Computed values

MnTcO3 in R3c by r2SCAN+U with spin-orbit coupling → canting angle 0.03 °, weak moment per magnetic atom 0.011 μB